DFT results

optB88-vdW run on (0 0 1)-oriented In2 La1 Rh1 surface [Cmcm, no. 63], 7.9 Å film finished: theoretical VBM–CBM gap = 0.00 eV